{"formula": "LiBaBiI3Cl3", "sg": "P1", "xc": "SevenNet-l3i5 (machine-learned potential)", "remark": "doubtful: the cell and its end members may not have kept one structure", "energy of mixing from LiBaBiCl6 and LiBaBiI6 in the P312 structure [meV/atom]": -2.268}